Calculated properties

According to BEEF-vdW on rescaled rev-vdW-DF2 geometries, ε-TaN(10-11), N-terminated, with one N at 0.8 Å depth replaced by Hf (Hf relaxes off the site) (remark: the same calculation in rev-vdW-DF2 missed its lab check on pure metals) has a substitutional formation energy of Hf on the N site relative to bulk Hf and NH3(g) − 3/2 H2 of 2.03 eV. At the r2SCAN+rVV10 on rescaled rev-vdW-DF2 geometries level, S in place of one Ti atom in the top plane of the Si/Ti-terminated C54-TiSi2(131) surface (axes a < b < c, S relaxes off the site) (remark: the same calculation in rev-vdW-DF2 missed its lab check on pure metals; metastable, as the impurity lies lower away from the site) shows a substitution energy of S for Ti (S referenced to gas-phase H2S minus H2, Ti to solid Ti) of 0.64 eV and a segregation energy ΔE_seg referenced to a like site 4.6 Å beneath the surface (negative values favour this site) of -3.17 eV.